Task: estimate the r2SCAN result for the (1 0 -2) surface plane of triclinic PbNi₄O₈ in P-1, No. 2.
Answer: surface energy per unit area 0.6 J m-2

Q: What does r2SCAN give for the (20-21) surface plane of hexagonal CaRh₆As₄ in P-6m2, No. 187?
A: The surface energy per unit area is 1.2 J m-2.

Q: What does r2SCAN give for the (3 0 -1) surface plane of monoclinic ordered ZnSiAs₁.₅P₀.₅ in C2, No. 5?
A: The surface energy per unit area is 0.8 J m-2.

Task: estimate the r2SCAN result for the (100) surface of CuAl2O4 in Fd-3m (remark: may be polar).
Answer: surface energy per unit area 1.5 J m-2